Computed values

We ran HSE06 + SOC on negative charge carriers (e⁻) in Sr₆YAl(BO₃)₆ (#148) and found that its 300 K Seebeck coefficient when doped to 1e+18 carriers per cubic centimeter is -404 μV K⁻¹, its 300 K Seebeck coefficient when doped to 1e+19 carriers per cubic centimeter is -214 μV K⁻¹ and its 300 K Seebeck coefficient when doped to 1e+20 carriers per cubic centimeter is -68 μV K⁻¹.